Calculated properties

According to r2SCAN, gallium substituting for manganese (GaMn) in ilmenite-type manganese metagermanate (1-in-8 replacement) has a cell parameter a of 5.036 Å, a c-axis length of 14.34 Å, an average distance from the impurity site to the 6 nearest atoms of 2.169 Å and a change in average atomic volume of 0.577 %. At the PBEsol level, the (11-20) surface of InGaAsSb (space group P3m1) (6.4 Å film) shows an average nearest-neighbor distance of 2.563 Å, a film thickness t from the outermost nuclear positions of 5.116 Å and a separation of the closest pair of atoms of 2.455 Å. According to PBE, marcasite-type copper diselenide(100) surface (slab thickness = 7.6 Å) has an average nearest-neighbor distance of 2.393 Å, a film thickness t from the outermost nuclear positions of 6.947 Å and a separation of the closest pair of atoms of 2.362 Å. According to PBEsol, tellurium substituting for arsenic (TeAs) (site 2 of 3) in ordered GaAs0.75Sb0.25 (space group R3m, no. 160) (1-in-12 replacement) (remark: doubtful) has a substitutional energy of 0.50 eV.